DFT results

r2SCAN+rVV10 run on triclinic BiSb₅Se₃Te₆ (P1) finished: cell length a = 4.215 Å, length of lattice vector b = 11.17 Å, lattice constant c = 11.30 Å
PBE+D3(BJ) run on monoclinic Sn₂S₃Se (Cm) finished: cell length a = 13.36 Å, length of lattice vector b = 3.713 Å, lattice constant c = 6.422 Å, ρ = 4.899 g cm⁻³, mean nearest-neighbor separation = 2.606 Å, conventional unit-cell parameter β = 118.6 °
DFT (LDA) run on monoclinic PbWO₄ (lead tungsten oxide) (C2/c) finished: cell length a = 7.614 Å, length of lattice vector b = 11.64 Å, lattice constant c = 5.384 Å
DFT-PBE run on tetragonal InAlSb₂ (indium aluminum antimonide) (P4̄m2), substitutional Se impurity at the Sb site (Se_Sb), 1/16 substitution finished: cell length a = 4.535 Å, lattice constant c = 6.452 Å, average nearest-neighbor distance at the 4-coordinate dopant site = 2.744 Å, relative change in volume per atom = 0.190 %